DFT results

With DFT-PBEsol, we obtain for MnReSb8 [P1] (remark: doubtful: the cell and its end members may not have kept one structure) an energy of mixing ΔE$_{mix}$ (reference states: ReSb$_4$ and MnSb$_4$, both in space group P$\bar{1}$) of 12.48 meV atom⁻¹.